{"compound": "YCuZn2", "space_group": "Cmcm", "method": "r2SCAN meta-GGA", "width of hyperbolic range [eV]": 0.00, "mean interband ε2 from 800 to 2500 nm": 37}
{"compound": "MgGa2VO6", "space_group": "P1", "method": "r²SCAN+U shifted to the HSE06 gap", "refractive index at long wavelengths": 2.03, "electronic permittivity": 4.13, "refractive index at 589 nm": 2.09, "birefringence at long wavelengths": 0.124, "birefringence at 589 nm": 0.141, "Abbe number": 22}
{"compound": "β-CrPO4", "space_group": "Cmcm", "method": "r²SCAN+U shifted to the HSE06 gap", "refractive index at 589 nm (along a)": 1.84, "refractive index at 589 nm (along b)": 1.90, "refractive index at 589 nm (along c)": 1.90}
{"compound": "YP5", "space_group": "P2_1/m", "method": "r²SCAN shifted to the HSE06 gap", "calculated onset above band gap [eV]": 0.68, "onset of direct absorption at 10 per μm [eV]": 2.38, "direct absorption at 589 nm [per μm]": 7.5, "efficiency of an ideal solar cell 0.5 μm thick by direct absorption [%]": 11.9}
{"compound": "Ba3MgSn2", "space_group": "Ibam", "method": "r²SCAN shifted to the HSE06 gap", "refractive index at 589 nm (along a)": 3.40, "refractive index at 589 nm (along b)": 3.97, "refractive index at 589 nm (along c)": 3.63}
{"compound": "Eu3SbN", "space_group": "Pm-3m", "method": "r²SCAN+rVV10", "calculated band gap with spin-orbit coupling [eV]": 0.00}
{"compound": "Fe2CuGa", "space_group": "P4/mmm", "method": "r2SCAN meta-GGA", "absorption of a small sphere in water (400 to 700 nm) [μm²/μm³]": 20, "absorption of a small sphere in water (700 to 1350 nm) [μm²/μm³]": 5.5}
{"compound": "KMnInBr4", "space_group": "P21/m", "method": "HSE06 hybrid DFT", "calculated least direct gap [eV]": 4.13}